First-principles data

At the the RPA on a second structure type (on r2SCAN's orbitals) level, half-Heusler YPtSb shows a relative energy of the PbFCl-type form by the RPA of 231 meV per atom and an absolute RPA energy difference from the PbFCl-type form of 231 meV per atom.